Computed values

| Formula | Symmetry | Theory | Result |
|---|---|---|---|
| GaPdBaGe2 | #119 | r²SCAN | CIE L* 79; colour parameter a* 2; color parameter b* 2; chroma (C*ab) 3 |
| AgBiF5 | C2/c | r²SCAN | crystallographic density Dx 5.54 g/cm^3 |
| K2Mn3H4P4O12 | #166 | r2SCAN+U shifted to the HSE06 gap | n⊥c (λ = 589 nm) 1.68; nc(589 nm) 1.67 |
| RuB2 | Pmmn | r²SCAN | Ru 4d orbital occupancy per atom 7.0; EF-referenced center of mass of the occupied Ru 4d partial DOS -4.28 eV; B 2p orbital occupancy per atom 2.3; EF-referenced center of mass of the occupied B 2p partial DOS -5.69 eV |
| NaIBr | #12 | r2SCAN with spin–orbit coupling | spin-orbit-induced spin splitting in the valence band 0.00 meV; valence-band linear Rashba/Dresselhaus spin-splitting coefficient 0.00 eV Å; conduction-band spin splitting 0.00 meV; conduction band spin splitting parameter αc 0.00 eV Å |
| Mg5Au6 | Immm | r²SCAN | mean Bader effective charge QB of Mg 1.62 e; mean Bader effective charge QB of Au -1.35 e |
| Pt4Pd3Mn | #12 | r²SCAN | distance between the nearest manganese and platinum atoms 2.73 angstrom; distance between the nearest palladium and platinum atoms 2.74 angstrom; dNN(Pd–Pd) 2.75 angstrom; dNN(Pt–Pt) 2.75 angstrom |
| NaLiYb2F8 | Cmcm | r²SCAN | Bader volume averaged over Na sites 8.2 Å3; Bader volume averaged over Li sites 3.1 Å3; Bader volume averaged over Yb sites 11.4 Å3; Bader volume averaged over F sites 14.0 Å3 |
| CeRh2Si | Cmcm | r²SCAN | bare conduction-electron plasma energy Ep 2.57 eV; smallest principal Drude plasma energy ħω_p 2.08 eV; percentage of solar radiation absorbed by an opaque slab 44 %; daylight transmittance of a 10 nm film 20 %; mean interband ε″ (800–2500 nm) 36 |
| Pd2As | Cmc21 | r²SCAN | incompressibility 126 GPa |
| UCm3O7 | #63 | r2SCAN+U | formation energy from the elements -3.64 eV per atom |
| SnMn2PbO6 | #146 | HSE | calculated band gap 1.57 eV |
| NbTlLiCl6 | #163 | r2SCAN+rVV10 | mean combined spin moment of each Nb atom and the polarization it induces 1 μB |
| Bi2MgRa2 | #72 | r2SCAN+rVV10 | V/N 41.7 Å^3/atom |
| VNb3Sr4O12 | #229 | r2SCAN+U | shear modulus 95.9 GPa; Young's modulus of elasticity 242 GPa; Poisson ratio 0.26; crystallographic density Dx 5.60 g/cm^3; bulk modulus 170 GPa; Ranganathan–Ostoja-Starzewski anisotropy index 0.22 |
| CuRbAsCl6 | #5 | r2SCAN+rVV10 shifted to the HSE06 gap | refractive index for 589 nm light polarised parallel to the b-axis 1.95; index of refraction at 589 nm for light polarized 5° from the c-axis 1.95; index of refraction at 589 nm approximately perpendicular to the bc-plane 2.06 |